We ran r²SCAN+rVV10 on bis(ethylcyclopentadienyl)ruthenium adsorbed on a full inhibitor layer of butylphosphonic acid (bound by BuPO3H2 → PC4H10O3* + ½ H2; 5.6 per nm²) on bare TiN(100) (1.78 nm² cell) (remark: its electronic state is in doubt) and found that its nearest-neighbor distance from the molecule's H to inhibitor C is 2.75 Å, its h(Ru) of the precursor above the uppermost heavy atom of the unperturbed layer is 4.0 Å and its net QTAIM (Bader) charge of the adsorbed species is 0.00 e.